First-principles data

Crystal & Space group & Method & Superconducting Tc within the isotropic approximation to Eliashberg theory [K] \\
\hline
orthorhombic BaRhIn4 & Pmma & isotropic Eliashberg theory in r2SCAN & 0.0 \\
monoclinic La2Al2Ge3 & C2/m & isotropic Eliashberg theory in r2SCAN & 2.4 \\
rhombohedral Ca3LaIn4 & R-3m & isotropic Eliashberg theory in r2SCAN & 0.7 \\
orthorhombic Nb4V2Si5 & Ibam & isotropic Eliashberg theory in r2SCAN & 3.3 \\